Simulation summary

crystal, space group, system, theory, remark, result
Ba2LaO6Ru, "P-1, triclinic", "Lu dopant on a Ba site (Lu_{Ba}), site fraction 1/6", r²SCAN+rVV10, not the ground state, net spin moment of the cell 8 μB
AcSe4Tl2Y, "P2/m, monoclinic", "Hg dopant on a Tl site (Hg_{Tl}) (site 1 of 2), site fraction 1/8", PBEsol, "doubtful: the moment doesn't fit the electron count, so bands are partly filled on this k-mesh", net spin moment of the cell 0.659 μB; largest spin moment on one atom 0.209 μB
Mg3Cd3Zn2O8, Amm2, "neutral Cd vacancy (site 1 of 2), 32-atom cell", WC, "doubtful: the moment doesn't fit the electron count, so bands are partly filled on this k-mesh", net spin moment of the cell 1.48 μB; largest spin moment on one atom 0.199 μB
wurtz-stannite Ag2CdS4Si, -, "Sb dopant on a Si site (Sb_{Si}), site fraction 1/4", AM05, -, net spin moment of the cell 0.924 μB; largest spin moment on one atom 0.148 μB
CsF6KSe, "P312, trigonal", "neutral interstitial Li (Li_{i}), 27 atoms per supercell", LDA, -, net spin moment of the cell 1 μB; largest spin moment on one atom 0.160 μB
MnO2S2Sr2Zn, "Cm, monoclinic", "neutral Mn monovacancy (V_{Mn}), 32 atoms per supercell", PBEsol, "doubtful: the moment doesn't fit the electron count, so bands are partly filled on this k-mesh", net spin moment of the cell 3.914 μB; largest spin moment on one atom 3.023 μB
Ba2SrHf2O7, I4/mmm, "La substituting for Ba, 1 in 4", r²SCAN, doubtful, net spin moment of the cell 0.250 μB; largest spin moment on one atom 0.074 μB
Cd3InAlO6, R3m, "neutral Cd vacancy (site 3 of 3), 33-atom cell", AM05, "doubtful: the moment doesn't fit the electron count, so bands are partly filled on this k-mesh", net spin moment of the cell 1.751 μB; largest spin moment on one atom 0.409 μB
Cu13O26Sc11Ti2, "P1, triclinic", far configuration, r²SCAN+D3(BJ)-ATM, -, net spin moment of the cell 2 μB; largest spin moment on one atom 0.731 μB
4H-ZnS, P63mc, "Re substituting for Zn (site 2 of 2), 1 in 16", WC, -, net spin moment of the cell 0.959 μB; largest spin moment on one atom 0.347 μB
Ca4IrO6, "R-3c, rhombohedral", "Fe dopant on an Ir site (Fe_{Ir}), site fraction 1/4", SOGGA11, -, net spin moment of the cell 5 μB; largest spin moment on one atom 1.768 μB
H5K3Pt, "P4/mbm, tetragonal", "Li dopant on a Pt site (Li_{Pt}), site fraction 1/4", TASK, -, net spin moment of the cell 1 μB; largest spin moment on one atom 0.113 μB
CaN2Ti, "Pmmn, orthorhombic", "Si dopant on a N site (Si_{N}) (6-fold site), site fraction 1/16", r²SCAN+D3(BJ), -, net spin moment of the cell 1 μB; largest spin moment on one atom 0.284 μB
Cl6ReTl2, "Fm-3m, cubic", "Cd dopant on a Tl site (Cd_{Tl}), site fraction 1/8", HSE06, not the ground state, net spin moment of the cell 11 μB; largest spin moment on one atom 2.575 μB
InGa7P8, I-4m2, "Ge substituting for P (next to 4 Ga), 1 in 16", PBEsol, doubtful, net spin moment of the cell 0.174 μB; largest spin moment on one atom 0.027 μB
HgNaO4P, "Cmcm, orthorhombic", "Ge dopant on a P site (Ge_{P}), site fraction 1/4", r²SCAN, -, net spin moment of the cell 1 μB; largest spin moment on one atom 0.282 μB
Cd4HgZnSe6, P3m1, "Ag substituting for Cd (site 3 of 4), 1 in 16", SOGGA, "doubtful: the moment doesn't fit the electron count, so bands are partly filled on this k-mesh", net spin moment of the cell 0.554 μB; largest spin moment on one atom 0.066 μB
BeCd3S4, P-43m, "Sb substituting for S, 1 in 16", PBEsol, -, net spin moment of the cell 0.989 μB; largest spin moment on one atom 0.178 μB
AlAs2Ga, "P3m1, trigonal", "Cd dopant on a Ga site (Cd_{Ga}) (site 1 of 3), site fraction 1/12", r²SCAN, "doubtful: the moment doesn't fit the electron count, so bands are partly filled on this k-mesh", net spin moment of the cell 0.556 μB; largest spin moment on one atom 0.069 μB
K3O8V, "I-42m, tetragonal", "Ti dopant on a vanadium site (Ti_{V}), site fraction 1/4", N12, -, net spin moment of the cell 1 μB; largest spin moment on one atom 0.127 μB
MnS4Sc2, "Fd-3m, cubic", "neutral S monovacancy (V_{S}), 28 atoms per supercell", MS0, "not the ground state; doubtful: the moment doesn't fit the electron count, so bands are partly filled on this k-mesh", net spin moment of the cell 18.15 μB; largest spin moment on one atom 4.388 μB
CdI2-type NiO2, -, "Cd dopant on a Ni site (Cd_{Ni}), 5.56% Cd doping", MS1, -, net spin moment of the cell 2.001 μB; largest spin moment on one atom 0.262 μB
Ag3PS4, "Pmn2_1, orthorhombic", "Zr dopant on an Ag site (Zr_{Ag}) (site 1 of 2), site fraction 1/12", PBEsol, "doubtful: the moment doesn't fit the electron count, so bands are partly filled on this k-mesh", net spin moment of the cell 0.676 μB; largest spin moment on one atom 0.111 μB
AtCaF, -, "Lu dopant on a Ca site (Lu_{Ca}) in a sheet, site fraction 1/8", r²SCAN+rVV10, -, net spin moment of the cell 1 μB; largest spin moment on one atom 0.269 μB